Computed values

## first intermediate in the aqueous cleavage of the Si-N bond of Si(NH2)3-NHSiH3 (a cluster model of silicon nitride) by HF with acetic acid, 3 further explicit waters, etchant at 1 mol/L, its parts already together, associative path; at this point: adduct
ωB97M-V/SMD//B3LYP-D4 results
Si–N(leaving group) Wiberg bond index: 0.71
partial charge on the central Si from IAO population analysis: 1.75 e
IAO-derived partial atomic charge on the N being displaced: -1.16 e
Wiberg bond index of the newly formed Si–F bond: 0.44

## a-Si₃N₄ with an areal density of 4.3 per nm² for NH₂ and 4.3 per nm² for NH, tricarbonyl(trimethylenemethane)ruthenium adsorbed on a full inhibitor layer of methanesulfonic acid (bound by MeSO3H + NH2* → CH3SO3* + NH3; 3.4 per nm²), A = 1.16 nm² per cell
optB88-vdW//r2SCAN+rVV10 results
remark: not checked against measurements; one patch of a glass that a learned potential made; the slab has a lower form
molecular adsorption energy (negative if bound): -0.81 eV

## hydrolysis of the Si-Si bond in Si(SiH₃)₂(OH)-SiH₃ (a cluster model of silicon) in aqueous solution, 2 additional explicit water molecules, pure water, direct pathway without an adduct
PBE0-D3(BJ)/SMD//B3LYP-D4 results
remark: this method missed its lab check; the change with temperature is unreliable
common logarithm of the transition-state theory (TST) rate per bond per second in pure water at 80 °C: -6.2
common logarithm of the transition-state theory (TST) rate per bond per second in pure water at 160 °C: -4.4

## clean W(110), full inhibitor layer of methanethiol (bound by MeSH → CH3S* + ½ H2), 1.48 nm² slab cell, inhibitor loading 8.1 molecules/nm²
r2SCAN+rVV10 results
remark: this method missed its lab check on layers' densities and losses; its electronic state is in doubt
average reaction energy per molecule: -2.03 eV
reaction energy of putting back the most weakly held molecule: -0.97 eV